{"compound": "monoclinic ScMnF₅", "space_group": "#15", "system": "neutral Cu in an interstitial position (Cuᵢ), supercell size: 28 atoms", "method": "DD-RSH-CAM", "computed largest energy gap near the Fermi level [eV]": 3.869, "computed HOMO-LUMO gap [eV]": 3.869, "net spin magnetic moment per cell [Bohr magnetons]": 19, "maximum site-projected spin moment [Bohr magnetons]": 4.518}
{"compound": "monoclinic Ba₂SiSSe₃", "space_group": "#11", "system": "P-on-Se substitution (PSe) (site 1 of 2), doped with 16.7% phosphorus", "method": "hybrid DFT (HSE06)", "computed largest energy gap near the Fermi level [eV]": 1.809, "computed HOMO-LUMO gap [eV]": 0.992, "net spin magnetic moment per cell [Bohr magnetons]": 1, "maximum site-projected spin moment [Bohr magnetons]": 0.405}